Calculated properties

[DFT (PBEsol)] hcp aluminum, substitutional Sn (Sn(Al)), 1 in 48: density of states within about 0.4 eV of the Fermi energy = 0.451 states/eV per atom
[r2SCAN meta-GGA] Cr1 Mn3 V4 in P4/mmm, W atom occupying a Cr lattice site (W(Cr)), 1 in 4 (remark: doubtful: the average over energy may be far from the value at the Fermi level itself, and can even change the other way): density of states within about 0.4 eV of the Fermi energy = 0.519 states/eV per atom
[DFT (PBEsol)] Au8 Pd3 in C2/m, neutral Pd vacancy (V(Pd)) (next to 11 Au and 1 Pd), 33-atom cell: density of states within about 0.4 eV of the Fermi energy = 0.337 states/eV per atom
[SG4] NbW5Mo2 in I4/mmm, neutral Mo-on-Nb antisite, 32-atom cell: density of states within about 0.4 eV of the Fermi energy = 0.468 states/eV per atom
[DFT (PBEsol)] CrMnRu2 in C2/m: density of states within about 0.4 eV of the Fermi energy = 1.157 states/eV per atom, near-E_F spin polarization = 60.80 %, maximum atom-resolved spin moment = 2.991 Bohr magnetons
[HSE06 hybrid DFT] Ba1 Ga1 Ge1 in P63/mmc, Si atom occupying a Ge lattice site (Si(Ge)), 25% Si: density of states within about 0.4 eV of the Fermi energy = 0.379 states/eV per atom
[r2SCAN+rVV10] C6 Nb1 Si3 Ti2 in P3m1: density of states within about 0.4 eV of the Fermi energy = 0.247 states/eV per atom
[r2SCAN meta-GGA] CaMnNiP2 in I-4m2, neutral Ca vacancy, 25-atom cell (remark: doubtful: it relaxed to a cell whose proportions differ from the given one's by over 8%): density of states within about 0.4 eV of the Fermi energy = 0.458 states/eV per atom